Calculated properties

beta-Si3N4 [P63/m], interstitial Si, charge +3, spin 1/2, about Cs symmetry, nucleus: Si with 3 N at 1.74 to 1.93 Å and 1 Si at 2.46 Å, part of the defect and with the most spin / r²SCAN on HSE06 geometries (remark: the isotropic part lacks core polarization) / ²⁹Si Fermi contact term: -1383 MHz / ²⁹Si anisotropic hyperfine parameter b (with A∥ = a + 2b): -48.8 MHz
c-Si, substitutional Tl impurity (TlSi), charge 0, spin 1/2, about C3v symmetry, nucleus: Si with 3 Si at 2.32 to 2.35 Å and 1 Tl at 2.53 Å, 4.14 Å from the atom with the most spin, mean of 3 alike / DD-PBE0 on HSE06 geometries (remark: probably depends on the cell's size; the isotropic part lacks core polarization) / ²⁹Si Fermi contact term: 1.92 MHz / ²⁹Si anisotropic hyperfine parameter b (with A∥ = a + 2b): -3.13 MHz
α-quartz SiO2, Au interstitial defect (Au_i), charge +2, spin 1/2, about C2 symmetry, nucleus: Si with 4 O at 1.57 to 1.70 Å, 2.91 Å from the atom with the most spin, mean of 2 alike / PBEsol on HSE06 geometries (remark: the isotropic part lacks core polarization) / ²⁹Si Fermi contact term: 3.87 MHz / ²⁹Si anisotropic hyperfine parameter b (with A∥ = a + 2b): 0.42 MHz
4H-SiC [P63mc], F on C's site next to interstitial O, 4H polytype, charge 0, spin 1/2, on the quasi-cubic site of C, about Cs symmetry, nucleus: Si with 4 C at 1.88 to 1.92 Å, 2.85 Å from the atom with the most spin, mean of 2 alike / DFT-HSE06 (remark: probably depends on the cell's size; the isotropic part lacks core polarization) / ²⁹Si Fermi contact term: -30.5 MHz / ²⁹Si anisotropic hyperfine parameter b (with A∥ = a + 2b): -2.54 MHz
zinc blende SiGe, H-O pair (H_i–O_i), an ordered alloy, charge 0, spin 1/2, about Cs symmetry, nucleus: Si with 4 Ge at 2.40 Å, 5.98 Å from the atom with the most spin / r²SCAN on HSE06 geometries (remark: this charge is never the stable one; the isotropic part lacks core polarization) / ²⁹Si Fermi contact term: -27.5 MHz / ²⁹Si anisotropic hyperfine parameter b (with A∥ = a + 2b): -2.79 MHz
Si2N2O [Cmc21], vacancy of O, charge -1, spin 1/2, about C1 symmetry, nucleus: Si with 3 N at 1.79 to 1.84 Å and 1 Si at 2.38 Å, with the most spin / r²SCAN on HSE06 geometries (remark: the isotropic part lacks core polarization) / ²⁹Si Fermi contact term: 5.55 MHz / ²⁹Si anisotropic hyperfine parameter b (with A∥ = a + 2b): -20.3 MHz
HfSiO4 [I4_1/amd], Al-on-Si substitution (AlSi), charge +1, spin 1, about C2 symmetry, nucleus: Si with 4 O at 1.62 to 1.63 Å, 3.27 Å from the atom with the most spin, mean of 2 alike / DD-PBE0 on HSE06 geometries (remark: a lower, rearranged state exists; the isotropic part lacks core polarization) / ²⁹Si Fermi contact term: 1.70 MHz / ²⁹Si anisotropic hyperfine parameter b (with A∥ = a + 2b): -0.22 MHz